Calculated properties

Calculations on MoOCl4 adsorbed on a full inhibitor layer of ethanol (bound by EtOH + OH* → C2H5O* + H2O; 3.4 per nm²) on a-SiO2 slab with 4.1 surface OH per nm² (lateral cell area 1.45 nm², under 10 Pa of gas) with transition-state theory on optB88-vdW//r²SCAN+rVV10 (remark: not checked against measurements; one patch of a glass that a learned potential made; the slab has a lower form; with estimated vibrations) yield a base-10 logarithm of the equilibrium fractional coverage of the intact adsorbate at 400 °C, without reactions of -7.1.
Calculations on bis(diethylamino)silane adsorbed on a full inhibitor layer of aniline (bound by aniline → C6H6N* + ½ H2; 2.0 per nm²), less one molecule per cell, on bare W(110) (1.48 nm² cell, gas at 10 Pa) with transition-state theory on rev-vdW-DF2//r²SCAN+rVV10 (remark: not checked against measurements; with estimated vibrations) yield a base-10 logarithm of the equilibrium fractional coverage of the intact adsorbate at 250 °C, without reactions of 0.0.